DFT results

DFT (PBEsol) predicts that Ir$_\text{Ti}$ in rock-salt TiC (remark: not checked against measurements) has a change in defect formation energy at -1.5% volumetric strain under hydrostatic deformation of -9 meV, a change in defect formation energy at +1.5% volumetric strain under hydrostatic deformation of 12 meV, a ΔE$_{f}$ at -2% biaxial strain in the (001) plane of -24 meV, a ΔE$_{f}$ at +2% biaxial strain in the (001) plane of 26 meV, a strain-induced shift in formation energy, uniaxial stress along [100], ε = -1% of -5 meV and a strain-induced shift in formation energy, uniaxial stress along [100], ε = +1% of 4 meV.
HSE06 on r2SCAN geometries gives a Zn atom (bonded to 4 O at 1.95 to 2.00 Å) in a-InGaZnO$_{4}$ at a low density of 5.24 g/cm³ (pristine, quenched model 2) (remark: such values missed their lab check; a learned potential made the glass) a QCC C_Q for Zn-67 of -9.2 MHz.
r2SCAN+rVV10 predicts that the reaction HCl(g) → Cl(surface) + 1/2 H2(g) on Cl-adsorbed GaAs(110) (θ = 13.3 Cl/nm², initially adsorbate-free surface) (simulation cell with a 1.35 nm² cross-section parallel to the surface) (remark: this method missed its lab check on metals; a rebuilt layer, which a real surface needn't reach) has an avg. reaction energy, zero to current coverage of -0.64 eV.
r2SCAN+rVV10 predicts that the etch step *WO2 + *Cl → WO2Cl(g) (the W is an adatom, and takes Cl from the terrace) on W(110) with a terrace Cl density of 3.5 per nm² (simulation cell with a 1.13 nm² cross-section parallel to the surface) has a zero-point correction to the activation barrier of -0.02 eV.
optB88-vdW//rev-vdW-DF2 gives the reaction RuO(Me-amd)* → RuO* + Me-amd* on Ru(10-11) (Me-amd: N,N'-dimethylacetamidinate) (remark: the same calculation in rev-vdW-DF2 missed its lab check) an E$_{a}$ from the adsorbed reactant of 0.47 eV.
r2SCAN+rVV10//rev-vdW-DF2 predicts that HCO adsorbed on the Ni (111) facet (remark: the same calculation in rev-vdW-DF2 missed its lab check) has a formation energy taking CH$_{4}$(g), H$_{2}$O(g) and H$_{2}$(g) as reference states of 1.66 eV.
ωB97M-V/C-PCM//B3LYP-D4 gives the aqueous cleavage of the Si-F bond of Si(OSiH3)3-F (a cluster model of fluorinated SiO2) by OH⁻ (3 further explicit waters, etchant at 1 mol/L, associative path) (remark: this method missed its lab check; rough, as its top isn't a saddle) a Δ‡G at 25 °C (greatest increase from the reactants or any preceding local minimum) of 48.2 kJ/mol and a base-10 logarithm of the per-bond Eyring rate in s⁻¹ at 25 °C and an etchant concentration of 1 mol L⁻¹ of 4.4.
ωB97M-V/SMD//B3LYP-D4 with no outer waters gives aqueous-phase [In(C$_{6}$H$_{6}$O$_{7}$)(H$_{2}$O)$_{4}$]+ (pentagonal bipyramidal, singlet, ligand bound by 1 alcohol OH and 2 carboxyl O, protonated at carboxyl O and coordinated alcohol O; ligand, in any protonation state: citrate) an intrinsic atomic orbital partial charge on indium of 1.62 e, an intrinsic atomic orbital charge on the citrate ligand of -1.30 e, a ⟨q$_{IAO}$⟩ of the H₂O ligands of 0.17 e and a partial charge on the most positive H atom from intrinsic atomic orbital analysis of 0.445 e.
harmonic transition-state theory on r2SCAN+rVV10//rev-vdW-DF2 gives the bond-breaking step MoO$_{2}$Cl$_{2}$* → MoO$_{2}$Cl* + Cl* on hydrogen-precovered molybdenum (321), 10.8 H nm⁻² (1.11 nm² of surface per periodic cell) (remark: the same calculation in rev-vdW-DF2 missed its lab check on clean surfaces' barriers; the layer rearranges into a higher form than its reference, and a lower one may exist; may be too fast, as any rise to the separated fragments isn't counted) a base-10 logarithm of the reaction probability per incident gas molecule at 300 °C, if not blocked by the layer of 0.0.
ωB97M-V/SMD//B3LYP-D4 predicts that water-induced Si-C bond scission in the SiF$_{3}$-CH$_{2}$SiH$_{3}$ cluster model of SiC or SiCO in aqueous solution (pure water, 3 explicit water molecules added, via the associative pathway) (remark: this method missed its lab check) has a gas-phase electronic contribution to ΔG‡ at 25 °C of 125.6 kJ/mol, a continuum solvation component of the Gibbs free energy barrier at 25 °C of -21.8 kJ/mol, a zero-point component ΔE$_{ZPE}$ of the Gibbs activation energy at 25 °C of -1.0 kJ/mol, a thermal enthalpy correction to ΔG‡ (excluding ZPE) at 25 °C of -2.3 kJ/mol and a ΔG‡ − ΔH‡ at 25 °C (entropic term, −TΔS‡) of 49.6 kJ/mol.
rev-vdW-DF2 predicts that the band of the Si-Si stretch of SiH3 bonded to Si (mixed with the motion of the slab's own bonds; one mode per cell) at the reacting site after the step SiH4(g) → SiH3* + H* (at an adatom and the nearest rest atom (bare Si and bare Si)) on clean Si(111)-2×2 with adatoms (cell covering 1.5 square nanometres) (remark: the product may have lower forms) has an avg. bond length (stretching bonds) of 2.352 Å.
LAK on r2SCAN geometries gives an In atom (bonded to 5 O; 2.59 Å from the defect) at interstitial H (charge +1; as a hydroxyl; nearest metals In at 2.6 Å, In at 2.6 Å, Ga at 2.8 Å, In at 2.8 Å and In at 3.2 Å) in a-In-Ga-O (cation ratio In:Ga = 3:1) (remark: such values missed their lab check, which had only other elements; a learned potential made the glass; includes a lasting rearrangement of the glass) a nuclear quadrupole interaction constant C_Q(¹¹⁵In) of -113 MHz.
PBEsol ΔSCF on r2SCAN+rVV10 geometries gives a surface Ir atom (bonded to H and 9 Ir, and to Si of the adsorbate; 0.2 Å above the adsorbate-free surface's top heavy atom) beside reacted SiHCl3 (split into Cl2Si (on Ir), H (on Ir) and Cl (on Ir)) on adsorbate-free Ir (111) facet (adsorption density 0.98 nm⁻²) (remark: its lab check passed, but had no case like this; other products may be lower) an Ir 4f7/2 core-level binding energy (CLBE, Fermi-level reference, aligned to one measured peak) of 60.73 eV and a XPS chemical shift of Ir 4f7/2 from the substrate component of -0.07 eV.
r2SCAN+rVV10 gives the reaction O-H* + GaMe3 → O-GaMe2* + CH4 (first ligand exchange) on hydroxylated monoclinic ZrO2(-111), with 2.3 terminal OH, 2.3 bridging OH and 2.3 H2O per nm² (cell cross-section 1.33 nm² parallel to the surface) (remark: other bonds change too) a ZPE shift of the forward reaction barrier, from the adsorbed state of -0.10 eV and a ΔZPE_ads before reaction of 0.05 eV.
binary-encounter-Bethe (BEB) theory on Hartree-Fock orbitals with an ωB97M-V threshold predicts that gaseous TiClI (name: chloroiodotitanium) (remark: not checked against measurements; Hartree-Fock's electronic state may differ from DFT's; may be too high, from the shift of the highest orbital) has a total electron-impact ionization cross section at 70 eV of 13.5 Å², a total electron-impact ionization cross section at 100 eV of 12.4 Å², a total electron-impact ionization cross section at 200 eV of 9.26 Å², a total electron-impact ionization cross section at 500 eV of 5.22 Å² and a total electron-impact ionization cross section at 1000 eV of 3.11 Å².
scalar-relativistic Hartree-Fock predicts that the isolated neutral Ag–Ir diatomic system (energies in the center-of-mass system, collision at zero impact parameter, lowest state found) (remark: not checked against measurements) has a minimum interatomic separation R$_{min}$ in a collision at 300 eV of 0.977 Å, a minimum interatomic separation R$_{min}$ in a collision at 1000 eV of 0.741 Å and a minimum interatomic separation R$_{min}$ in a collision at 3000 eV of 0.545 Å.